First-principles data

Within HSE06 on r2SCAN+rVV10 geometries, Al_Hf–V_O at the head-to-tail 90° (011) DW in o-HfO<sub>2</sub> (Pca21) (a twin that exchanges b and c, by the operation (a,c,b), charge +1, defect at (0.5, 0, 0.5) and (0.25, -0.25, 0.75) of the non-polar parent's cell, 3-fold O site, one defect per 74 Å² of wall) (remark: not checked against measurements; the periodic cell distorts the wall's potential step; the wall slides freely from some places; uncorrected for its images' field, which can attract the wall) is found to have a binding energy to the wall (positive if they attract) of 0.419 eV.